{"formula": "reaction Al(EtCp)(CH3)2* → Al(CH3)2* + (EtCp)* on Al/Co-terminated CoAl(110)", "xc": "harmonic transition-state theory on optB88-vdW//rev-vdW-DF2", "remark": "the same calculation in rev-vdW-DF2 missed its lab check on barriers; an adsorbate's ring lies on the surface, and has nearly left its metal; only an estimate, as no saddle converged", "200 °C forward rate constant, log10(k/s⁻¹)": 11.5, "300 °C forward rate constant, log10(k/s⁻¹)": 11.9, "400 °C forward rate constant, log10(k/s⁻¹)": 12.3}